Simulation summary

crystal & symmetry & theory & field gradient Vzz (Na) [×10²¹ V/m²] & field gradient's asymmetry (Na) & quadrupole coupling size (Na) [MHz] & highest NQR line (Na) [MHz] & field gradient Vzz (Mn) [×10²¹ V/m²] & field gradient's asymmetry (Mn) \\
\hline
MnNa2Cl6 & R-3, rhombohedral & r2SCAN+U+rVV10 & 0.44 & 0.00 & 1.11 & 0.554 & -0.039 & 0.00 \\